First-principles data

transition-state theory on rev-vdW-DF2 on r²SCAN+rVV10 geometries run on a-SiO2 with a low mass density, one HCl molecule (remark: not checked against measurements; the glass is a bond-switching model; may hold only below about 10^5 Pa; uncertain by an order of magnitude or more; a real film may be far more permeable; in some cells the top is approximate, as no saddle converged) finished: base-10 logarithm of the dilute-gas permeability P in mol/(m s Pa) at 25 °C, median across 5 cells = -16.2